First-principles data

When NpKCsO4 (I4mm, tetragonal) is calculated with DFT (r2SCAN), the me* is 2.30 m_e.

When InGaF4 (C2/c) is calculated with r²SCAN+rVV10, the Bader partial charge averaged over In sites is 0.93 e, the Bader partial charge averaged over Ga sites is 2.18 e and the Bader partial charge averaged over F sites is -0.78 e.

We ran DFT (r2SCAN) on AgBa2Tl2O6 (C2/m, monoclinic) and found that its electronic density of states N(EF) with SO coupling is 0.13 per eV per atom.

When ZrPd9Te2 (P4/mmm) is calculated with DFT (r2SCAN), the average Bader volume of Zr is 12.2 Å^3, the average Bader volume of Pd is 16.4 Å^3 and the average Bader volume of Te is 19.9 Å^3.

We ran DFT (r2SCAN) on Y8NTe4S3 (R-3m) and found that its computed electronic band gap is 0.00 eV.

We ran r²SCAN shifted to the HSE06 gap on Rb3K(CO3)2 (P-3m1) and found that its n∞ is 1.53, its high-frequency dielectric constant is 2.35, its index of refraction at 589 nm is 1.55, its Δn (long-wavelength limit) is 0.100, its optical birefringence at 589 nm is 0.105 and its Abbe's number is 66.

When YAgGa2Al (I-4m2) is calculated with DFT (r2SCAN), the electric field gradient Vzz at Y is 3.12 ×10²¹ V/m², the quadrupole asymmetry parameter for yttrium is 0.00, the electric field gradient Vzz at Ag is -4.13 ×10²¹ V/m², the quadrupole asymmetry parameter for silver is 0.00, the electric field gradient Vzz at Ga is -0.54 ×10²¹ V/m² and the quadrupole asymmetry parameter for gallium is 0.48.

When TlPaSiO5 (C2/c) is calculated with DFT (r2SCAN), the me* at 17° from the (100) plane normal is 18 m_e.

When GdCo2Si2 (I4/mmm) is calculated with DFT (r2SCAN), the incompressibility is 151 GPa.

We ran DFT (r2SCAN) on Sc5Al3C4 (P4/mbm) and found that its E_f is -0.65 eV per atom.

We ran DFT (r2SCAN) on PuCuCaSe3 (Cmcm, orthorhombic) and found that its E_f is -1.61 eV per atom.

We ran DFT (r2SCAN) on Zn5Sc4Sr (P4/mmm, tetragonal) and found that its interband contribution to ε2 at 3 eV is 11 and its interband contribution to ε2 at 5 eV is 6.0.

When Mn8N (I4/mmm) is calculated with DFT (r2SCAN), the E_f is -0.16 eV per atom.

When Ir3MgLa2Si4 (P-4m2, tetragonal) is calculated with DFT (r2SCAN), the shear modulus G is 55.5 GPa, the elastic modulus (E) is 147 GPa, the ν is 0.33, the volumetric mass density is 8.95 g cm⁻³, the bulk modulus is 142 GPa and the universal anisotropy index (5G_V/GR + KV/KR − 6) is 0.39.

We ran r²SCAN+rVV10 on TaHSeS (R3m, rhombohedral) and found that its Ta–H nearest-neighbor distance is 1.95 Å, its Ta–S nearest-neighbor distance is 2.52 Å and its H–Se nearest-neighbor distance is 2.59 Å.

We ran r²SCAN shifted to the HSE06 gap on TlSeO3 (P21/c, monoclinic) and found that its lowest photon energy with direct absorption coefficient α_dir ≥ 1 μm⁻¹ is 3.09 eV, its computed blueshift of the absorption onset from the bandgap is 0.28 eV, its lowest photon energy with direct absorption coefficient α_dir ≥ 10 μm⁻¹ is 3.25 eV, its direct-transition absorption coefficient α(589 nm) is 0.00 per μm and its ideal solar cell efficiency for a 0.5 μm thick absorber with direct absorption only is 3.2 %.